Calculated properties

β-Si3N4(0001) with 6.0 NH2 and 6.0 NH per nm², reaction N-AlMe(OiPr)* + N2H4 → N-Al(OiPr)(NHNH2)* + CH4 (co-reactant's ligand exchange; following N-H* + AlMe2(OiPr) → N-AlMe(OiPr)* + CH4; the grafted Al is bonded to one N and two NH2 of the surface), 1.50 nm² cell | transition-state theory on r²SCAN+rVV10 (remark: this method missed its lab check on barriers; a lower path may exist) | log10 of the rate of crossing the barrier in s⁻¹ (from the gas at 1 Torr, per free site, 100 °C): -6.0 | log10 of the rate of crossing the barrier in s⁻¹ (from the gas at 1 Torr, per free site, 200 °C): -4.1 | log10 of the rate of crossing the barrier in s⁻¹ (from the gas at 1 Torr, per free site, 300 °C): -2.8 | log10 of the rate of crossing the barrier in s⁻¹ (from the gas at 1 Torr, per free site, 400 °C): -1.9 | log10 of the rate constant of crossing the barrier in s⁻¹ (from the adsorbed state, 100 °C): -2.4 | log10 of the rate constant of crossing the barrier in s⁻¹ (from the adsorbed state, 200 °C): 1.0
H-terminated Si(110) (one H per surface Si atom), etch step (*Si)(*SiH)2Si(OCH3) + HCl(g) → (*Si)(*SiH)SiCl(OCH3) + *SiH2 (HCl breaking the Si-Si chain bond), 1.25 nm² supercell | transition-state theory on rev-vdW-DF2//r²SCAN+rVV10 (remark: r2SCAN+rVV10 missed its lab check on barriers) | log10 of the rate of crossing the barrier in s⁻¹ (from the gas at 1 Torr, per free site, 25 °C): -17.8 | log10 of the rate of crossing the barrier in s⁻¹ (from the gas at 1 Torr, per free site, 250 °C): -8.9 | log10 of the rate of crossing the barrier in s⁻¹ (from the gas at 1 Torr, per free site, 600 °C): -4.0 | log10 of the rate constant of crossing the barrier in s⁻¹ (from the adsorbed state, 25 °C): -11.3 | log10 of the rate constant of crossing the barrier in s⁻¹ (from the adsorbed state, 250 °C): -1.1
clean (110) surface of Cu, reaction H2 → H* + H* (dissociative adsorption), surface cell area 1.08 nm² | transition-state theory on RPBE//r²SCAN+rVV10 (remark: r2SCAN+rVV10 missed its lab check on barriers) | log10 of the rate of crossing the barrier in s⁻¹ (from the gas at 1 Torr, per free site, 100 °C): -5.3 | log10 of the rate of crossing the barrier in s⁻¹ (from the gas at 1 Torr, per free site, 200 °C): -3.3 | log10 of the rate of crossing the barrier in s⁻¹ (from the gas at 1 Torr, per free site, 300 °C): -2.0 | log10 of the rate of crossing the barrier in s⁻¹ (from the gas at 1 Torr, per free site, 400 °C): -1.0
α-cristobalite SiO2(101) surface with 4.9 single silanol groups/nm², reaction O-SiH3* + H2Se → O-SiH2(SeH)* + H2 (co-reactant's ligand exchange; following O-H* + SiH3(NiPr2) → O-SiH3* + HNiPr2; the grafted Si is bonded to one O of the surface), 1.63 nm² surface cell | transition-state theory on HSE06-D3(BJ)//r²SCAN+rVV10 with a CCSD(T) cluster correction (remark: r2SCAN+rVV10 missed its lab check on barriers) | log10 of the rate of crossing the barrier in s⁻¹ (from the gas at 1 Torr, per free site, 100 °C): -19.8 | log10 of the rate of crossing the barrier in s⁻¹ (from the gas at 1 Torr, per free site, 200 °C): -15.4 | log10 of the rate of crossing the barrier in s⁻¹ (from the gas at 1 Torr, per free site, 300 °C): -12.5 | log10 of the rate of crossing the barrier in s⁻¹ (from the gas at 1 Torr, per free site, 400 °C): -10.4 | log10 of the rate constant of crossing the barrier in s⁻¹ (from the adsorbed state, 100 °C): -15.7 | log10 of the rate constant of crossing the barrier in s⁻¹ (from the adsorbed state, 200 °C): -10.1